First-principles data

The 6 Ga atoms in amorphous mixed oxide of indium, gallium and zinc in the atomic proportions 5:1:6 (defect-free, melt-quenched sample 4) was studied in r2SCAN meta-GGA (remark: not checked against measurements; a learned potential made the glass), where its site-averaged Ga 1s binding energy shift ΔEB neglecting final-state effects for the 5 atoms with a first coordination shell of 4 O, relative to the overall Ga average equals 0.04 eV.